hydroxylated (001) face of monoclinic-phase HfO2 bearing 7.6 bridging OH groups per square nanometer, N atom (in C8H25N4Sn; bonded to H, 2 C and Sn; donating an H bond to O) of reacted Sn(NMe2)4 (turned into C8H25N4Sn (with H from the slab, on Hf and O)), adsorbed at a surface density of 0.95 × 10¹⁴ per cm²; HSE06 ΔSCF on r2SCAN+rVV10 geometries (remark: not checked against measurements; other products may be lower); shift in N 1s binding energy from that of N bonded to 2 C and Sn in tetrakis(dimethylamido)tin(IV) vapour: 1.58 eV